| Crystal | Space group | Method | Remark | Formation energy per atom [eV per atom] |
|---|---|---|---|---|
| Mg3Zn2Se5 | I-4m2 | PBEsol | - | -0.98 |
| LaAlPAs | R3m, no. 160 | LDA | doubtful: it includes the strain energy of another functional's geometry | -0.61 |
| TiRuAl₂ | F4̄3m, no. 216 | PET-MAD-S 1.6 (machine-learned potential) | - | -0.63 |
| InGaSSe | C2/m, no. 12 | SCAN+rVV10 | doubtful: it includes the strain energy of another functional's geometry | -0.58 |
| Cs₃InCl₆ | R3̄, no. 148 | PBEsol | - | -1.73 |
| LaAg₄Al₂ | I4/mmm, no. 139 | PET-OMat-S (machine-learned potential) | - | -0.27 |
| CdCu | P-6m2 | r²SCAN | - | 0.14 |
| Mg₂Mn₂SiGe | Imma, no. 74 | PBEsol | not the ground state | -0.24 |
| Sr₂Zn₃CdO₆ | C2, no. 5 | HSE06 | - | -1.79 |
| Sc₄AgAl₃ | Pmmm, no. 47 | r²SCAN | - | -0.44 |
| TiTa₅Pt₂ | P4̄m2, no. 115 | PBEsol | - | -0.50 |
| n = 2 Ruddlesden–Popper Ba₃Hf₂S₇ | - | PBEsol | - | -1.96 |
| LaZn3 | Pmmn | r²SCAN | - | -0.34 |
| antiperovskite Sr3SnO | Pm-3m | LDA | - | -1.73 |
| Ga₃AlN₃As | Cm, no. 8 | PBEsol | - | -0.47 |
| GaAl2BP4 | Amm2 | PBEsol | - | -0.31 |
| Mg3CdO4 | Pmmm | vdW-DF2 | - | -2.57 |
| Mg2In | P-62m | PBEsol+D3 | doubtful: it includes the strain energy of another functional's geometry | -0.16 |
| Sr₅CdO₆ | C2/m, no. 12 | PBEsol | - | -2.51 |
| BaSr₃CaTe₅ | Cm, no. 8 | r²SCAN | - | -2.02 |
| WSe₃ | Imma, no. 74 | PBEsol | - | -0.08 |
| ZnAl4As4Se | R3m | optB88-vdW | doubtful: it includes the strain energy of another functional's geometry | -0.60 |
| ordered Si₀.₂Ge₀.₈ | R3m, no. 160 | r²SCAN | - | 0.01 |
| BaSrPb₂O₆ | Imm2, no. 44 | PBEsol+D3(BJ) | - | -1.98 |